Formula, System, Functional, Remark, Oxygen-17 quadrupolar coupling C_Q [MHz], Electric field gradient asymmetry parameter
amorphous InGaZnO4 (cooled at 3 K/ps), "O atom (bonded to 1 Ga and 3 Zn; 2.99 Å from the defect) at an O vacancy holding one H (charge -1; as H on metal; the missing O was bonded to 2 In and 1 Zn; nearest metals In at 1.8 Å, In at 1.8 Å, Zn at 2.0 Å, Ga at 3.0 Å and Ga at 3.4 Å)", r²SCAN, "such values missed their lab check; a learned potential made the glass; metals trap two of the electrons, and in HSE06 such forms are almost never as stable as charge +1", 3.15, 0.40